(110) MoZr2Mg surface in P4/mmm, 9.6 Å slab by DFT-HSE06 => theoretical band gap 0.00 eV